Q: What does harmonic transition-state theory on r2SCAN+rVV10//rev-vdW-DF2 give for the reaction Ir(EtCp)(cod)* → Ir(cod)* + (EtCp)* on Ir(111) precovered with 1.2 (EtCp) per nm² (1.61 nm² cell, cod: 1,5-cyclooctadiene) (remark: the same calculation in rev-vdW-DF2 missed its lab check on clean surfaces' barriers; the barrier may be too high, as the path starts above the reactants' lowest state; any barrier to entering the layer is left out; the saddle is mainly another motion than the bond's breaking; may be too fast, as any rise to the separated fragments isn't counted)?
A: The log10 of the reaction probability per collision from the gas (300 °C, if the layer doesn't block it) is -2.2.

Task: estimate the harmonic transition-state theory on rev-vdW-DF2 result for the elementary step MoO2Cl2* → MoO2Cl* + Cl* on H-covered Mo(321) with 10.8 preadsorbed H atoms per nm² (surface cell area 1.11 nm²) (remark: this method missed its lab check on clean surfaces' barriers; the layer rearranges into a higher form than its reference, and a lower one may exist; may be too fast, as any rise to the separated fragments isn't counted).
Answer: log10 of the reaction probability per collision from the gas (300 °C, if the layer doesn't block it) 0.0

Q: What does harmonic transition-state theory on r2SCAN+rVV10//rev-vdW-DF2 give for the reaction CH3CH(CH3)OH* → CH3CH(CH2)OH* + H* on Rh(111) precovered with 3.0 PF3 per nm² (1.01 nm² cell) (remark: the same calculation in rev-vdW-DF2 missed its lab check on clean surfaces' barriers; any barrier to entering the layer is left out; the slab's lower magnetic state isn't used; may be too fast, as any rise to the separated fragments isn't counted)?
A: The log10 of the reaction probability per collision from the gas (300 °C, if the layer doesn't block it) is -0.4.

Q: What does harmonic transition-state theory on rev-vdW-DF2 give for the elementary step H2O* → OH* + H* on O-covered Ru(10-15) with 13.3 preadsorbed O atoms per nm² (surface cell area 1.35 nm²) (remark: this method missed its lab check on clean surfaces' barriers; the barrier may be too high, as the path starts above the reactants' lowest state; the layer rearranges into a higher form than its reference, and a lower one may exist; the search may have missed a lower arrangement of the layer)?
A: The log10 of the reaction probability per collision from the gas (300 °C, if the layer doesn't block it) is -13.6.

Q: What does harmonic transition-state theory on rev-vdW-DF2 give for the reaction HI* → H* + I* on Al-terminated θ-CuAl2(001) precovered with 13.7 O per nm² (surface cell area 1.46 nm²) (remark: this method missed its lab check on clean surfaces' barriers; the layer has a lower arrangement that the search missed; the barrier may be far too high, as the path may not begin at the reactant's lowest pose; the saddle has no imaginary mode on a rigid slab; the surface itself rearranges; counts from the reactant's rearranged layer; the top may be too high, as its layer is in a higher form than the reactant's; may include a further rebuilding of the surface; the saddle is mainly another motion than the bond's breaking)?
A: The log10 of the reaction probability per collision from the gas (300 °C, if the layer doesn't block it) is -11.9.